Crystal, Space group, Case, Method, Remark, Mean phonon relaxation rate due to defect scattering at 0.5 THz [ns⁻¹], Mean phonon relaxation rate due to defect scattering at 1 THz [ns⁻¹], Mean phonon relaxation rate due to defect scattering at 1.5 THz [ns⁻¹], Mean phonon relaxation rate due to defect scattering at 2 THz [ns⁻¹]
zinc-blende InAs, F-43m, "bismuth at the arsenic position, 1 × 10²⁰ neutral defects per cubic centimeter", HSE06 (partly with r2SCAN force constants) + T-matrix and Boltzmann transport, the same calculation in r2SCAN missed its lab check, 0.11, 11, 46, 30
ZnInGaO4, R3m, "vacancy on O's site, ordered model, (1 Ga + 3 Zn)-coordinated O site, neutral, 1e20 defects/cm³", HSE06 (partly with r2SCAN force constants) + T-matrix and Boltzmann transport, "the same calculation in r2SCAN missed its lab check; the real, disordered material conducts heat much less well; a lower structure may have been missed; this charge state may not be the stable one", 0.032, 0.57, 3.7, 31